First-principles data

RuCo [P3m1], -1% biaxial strain in the (0001) plane by r²SCAN → magnetization M 0.82 Bohr magnetons per atom
NiV₂O₆ [P-1] by r²SCAN → magnetization M 0.22 Bohr magnetons per atom
NiCu [Fdd2] by GGA-PBE → magnetization M 0.10 Bohr magnetons per atom
K₃Cr₂F₉ [P6₃/mmc] by PBE+U → magnetization M 0.00 Bohr magnetons per atom
CoFe [Cmmm], +0.75% uniaxial strain along [001] by GGA-PBEsol → magnetization M 2.16 Bohr magnetons per atom; vs experiment: unstrained CoFe (ordered CsCl type, Pm-3m): saturation moment per atom 2.5 μB (298 K, atomically ordered, approximate value)
FePdB2 [Imma] by GGA-PBE → magnetization M 0.20 Bohr magnetons per atom
FeNi5 [P-3m1], at 8 GPa by r²SCAN → magnetization M 1.05 Bohr magnetons per atom
cubic Sr2NiWO6 [Fm-3m], -2.4% biaxial strain in the (111) plane by LDA → magnetization M 0.20 Bohr magnetons per atom
MgFeO2 [R-3m], -1.6% biaxial strain in the (0001) plane by GGA-PBEsol → magnetization M 1.00 Bohr magnetons per atom
Mn₂SSe [R-3m], +3% biaxial strain in the (0001) plane by GGA-PBEsol → magnetization M 0.00 Bohr magnetons per atom
MnB2 [P6/mmm] by AM05 → magnetization M 0.00 Bohr magnetons per atom; vs experiment: saturation moment per atom 0.0633 μB (AlB2 type)
NiPS3 [C2/m], -1% biaxial strain in the (001) plane by r²SCAN → magnetization M 0.00 Bohr magnetons per atom
FeTaTe₄ [P2/m] by GGA-PBE → magnetization M 0.11 Bohr magnetons per atom
FeCo₂NiB₄ [Pm], at 16 GPa by r²SCAN → magnetization M 0.07 Bohr magnetons per atom
InCoF₄ [P-43m] by HSE → magnetization M 0.34 Bohr magnetons per atom
Cr3SiO8 [Pmmm], +2.4% uniaxial strain along [001] by GGA-PBE → magnetization M 0.50 Bohr magnetons per atom